DFT results

crystal  case  functional  remark  result
cyclo[C(CH2)CCHCHCH] adsorbed on Si-terminated PtSi(011) (axes b < a < c) precovered with 15.8 Si per nm²  surface cell area 1.58 nm²  rev-vdW-DF2  the surface itself rearranges; the search may have missed a lower arrangement of the layer  Bader net charge Q_ads -1.90 e; adsorption-induced work function change -0.40 eV; highest harmonic wavenumber of the adsorbate 3126 cm⁻¹
SiH2Cl2 adsorbed on Si-terminated tetragonal WSi2(112) precovered with 8.0 Cl per nm²  1.24 nm² cell  rev-vdW-DF2  the surface itself rearranges; the layer rearranges into a lower form than its reference; the layer has a lower arrangement that the search missed; may include a further rebuilding of the surface  Bader net charge Q_ads 0.01 e; adsorption-induced work function change 0.12 eV; highest harmonic wavenumber of the adsorbate 2218 cm⁻¹
Pt(C2H5)F5_ads on platinum (111)  -  rev-vdW-DF2  -  Bader net charge Q_ads -1.06 e; adsorption-induced work function change at a coverage of one adsorbate per 1.29 nm² 0.87 eV; highest harmonic wavenumber of the adsorbate 3048 cm⁻¹
SiH2I2 adsorbed on Si-terminated MnP-type RhSi(011) (axes b < a < c) precovered with 8.8 Cl per nm²  1.58 nm² cell  rev-vdW-DF2  -  Bader net charge Q_ads 0.60 e; adsorption-induced work function change -0.48 eV; highest harmonic wavenumber of the adsorbate 1654 cm⁻¹